La(H$_2$PO$_2$)$_3$ (P$\bar{1}$, triclinic); r2SCAN shifted to the HSE06 gap; zero-frequency electronic refractive index 1.64; high-frequency dielectric constant 2.68; optical constant n at 589 nm 1.65; Δn (long-wavelength limit) 0.022; double refraction for 589 nm light 0.023; Abbe number 60
Si$_2$H$_2$S$_3$ (P$\bar{4}$2$_1$c, tetragonal); r2SCAN+rVV10 shifted to the HSE06 gap; zero-frequency electronic refractive index 2.08; high-frequency dielectric constant 4.32; optical constant n at 589 nm 2.14; Δn (long-wavelength limit) 0.002; double refraction for 589 nm light 0.003; Abbe number 25
huanghoite (BaCe(CO$_3$)$_2$F); r2SCAN+U shifted to the HSE06 gap; zero-frequency electronic refractive index 1.67; high-frequency dielectric constant 2.80; optical constant n at 589 nm 1.68; Δn (long-wavelength limit) 0.121; double refraction for 589 nm light 0.126; Abbe number 79 [experiment: refractive index 1.603 (huanghoite, at 589 nm, along c, natural mineral, Ce about half of the rare earths)]
Na$_2$In$_2$S$_3$ (C2/m, monoclinic); r2SCAN shifted to the HSE06 gap; zero-frequency electronic refractive index 2.28; high-frequency dielectric constant 5.18; optical constant n at 589 nm 2.45; Δn (long-wavelength limit) 0.032; double refraction for 589 nm light 0.135; photon energy at which the direct absorption coefficient reaches 1 μm⁻¹ 2.39 eV
C$_3$H$_9$ClN$_4$O$_7$ (P$\bar{1}$, triclinic); r2SCAN+rVV10 shifted to the HSE06 gap; zero-frequency electronic refractive index 1.68; high-frequency dielectric constant 2.83; optical constant n at 589 nm 1.71; Δn (long-wavelength limit) 0.031; double refraction for 589 nm light 0.033; Abbe number 30
Sr$_2$PbF$_6$ (Immm, orthorhombic); r2SCAN shifted to the HSE06 gap with spin–orbit coupling; zero-frequency electronic refractive index 1.60; high-frequency dielectric constant 2.56; optical constant n at 589 nm 1.62; Δn (long-wavelength limit) 0.001; double refraction for 589 nm light 0.001; Abbe number 48
BaS$_2$O$_7$ (P$\bar{1}$, triclinic); r2SCAN shifted to the HSE06 gap; zero-frequency electronic refractive index 1.50; high-frequency dielectric constant 2.24; optical constant n at 589 nm 1.51; Δn (long-wavelength limit) 0.014; double refraction for 589 nm light 0.014; Abbe number 73
CsIrHBr$_6$ (P1, triclinic); r2SCAN+rVV10 shifted to the HSE06 gap; zero-frequency electronic refractive index 2.73; high-frequency dielectric constant 7.45; optical constant n at 589 nm 1.60; Δn (long-wavelength limit) 1.218; double refraction for 589 nm light 0.765; photon energy at which the direct absorption coefficient reaches 1 μm⁻¹ 0.98 eV
In3I2Cl (I4/mmm); r2SCAN+rVV10 shifted to the HSE06 gap; zero-frequency electronic refractive index 2.63; high-frequency dielectric constant 6.91; optical constant n at 589 nm 3.02; Δn (long-wavelength limit) 0.009; double refraction for 589 nm light 0.092; photon energy at which the direct absorption coefficient reaches 1 μm⁻¹ 1.45 eV
Li$_4$RhIrO$_6$ (C2, monoclinic); r2SCAN shifted to the HSE06 gap; zero-frequency electronic refractive index 3.05; high-frequency dielectric constant 9.31; Δn (long-wavelength limit) 1.271; double refraction for 589 nm light 0.243; photon energy at which the direct absorption coefficient reaches 1 μm⁻¹ 1.23 eV; calculated absorption threshold measured from the band-gap energy 0.11 eV
cadmium dolomite (Mg$_{0.5}$Cd$_{0.5}$CO$_3$); r2SCAN shifted to the HSE06 gap; zero-frequency electronic refractive index 1.70; high-frequency dielectric constant 2.90; optical constant n at 589 nm 1.72; Δn (long-wavelength limit) 0.192; double refraction for 589 nm light 0.202; Abbe number 60
LiMnInF$_6$ (P4$_2$nm, tetragonal); r2SCAN+U shifted to the HSE06 gap; zero-frequency electronic refractive index 1.48; high-frequency dielectric constant 2.19; optical constant n at 589 nm 1.49; Δn (long-wavelength limit) 0.025; double refraction for 589 nm light 0.025; Abbe number 67
Co5RhO8 (R-3m); r2SCAN+U shifted to the HSE06 gap; zero-frequency electronic refractive index 2.40; high-frequency dielectric constant 5.78; optical constant n at 589 nm 2.54; Δn (long-wavelength limit) 0.054; double refraction for 589 nm light 0.068; Abbe number 13
Tl$_2$MgBrCl$_3$ (Immm, orthorhombic); r2SCAN+rVV10 shifted to the HSE06 gap; zero-frequency electronic refractive index 1.95; high-frequency dielectric constant 3.78; optical constant n at 589 nm 2.00; Δn (long-wavelength limit) 0.057; double refraction for 589 nm light 0.064; Abbe number 24
Zn2Mn(PO4)2 (P21/c); r2SCAN+U shifted to the HSE06 gap; zero-frequency electronic refractive index 1.64; high-frequency dielectric constant 2.70; optical constant n at 589 nm 1.66; Δn (long-wavelength limit) 0.035; double refraction for 589 nm light 0.037; Abbe number 64
C$_4$H$_7$ClN$_2$Na$_2$O$_4$S (Imma, orthorhombic); r2SCAN+rVV10 shifted to the HSE06 gap; zero-frequency electronic refractive index 1.74; high-frequency dielectric constant 3.01; optical constant n at 589 nm 1.79; Δn (long-wavelength limit) 0.336; double refraction for 589 nm light 0.400; Abbe number 18